With N12, we obtain for a neutral Ba vacancy in Ba2Ag3In4Ga in P-4m2 (30-atom cell) an electronic density of states near the Fermi level (within about 0.4 eV) of 0.559 states/eV per atom. Calculations on a substitutional cobalt impurity at the iron site (Co_Fe) in lithium strontium iron nitride (LiSr2Fe2N3) in C2/c (1-in-8 replacement) with DFT-PBEsol (remark: doubtful: the moment doesn't fit the electron count, so bands are partly filled on this k-mesh) yield an electronic density of states near the Fermi level (within about 0.4 eV) of 0.403 states/eV per atom, a spin polarisation in the vicinity of the Fermi level of 5.08 %, a net spin magnetic moment per cell of 1.756 μB and a maximum local spin moment of 1.636 μB. Calculations on a neutral aluminum vacancy (V_Al) (site 1 of 3) in intermetallic SrY2Al9 in R-3m (calculated in a cell of 48 atoms) with r²SCAN+SOC yield an electronic density of states near the Fermi level (within about 0.4 eV) of 0.422 states/eV per atom. Calculations on a neutral Ti vacancy (next to 3 N and 1 O) in Ti8N4O in P-4m2 (26-atom cell) with mTASK (remark: doubtful: the average over energy may be far from the value at the Fermi level itself, and can even change the other way) yield an electronic density of states near the Fermi level (within about 0.4 eV) of 0.485 states/eV per atom.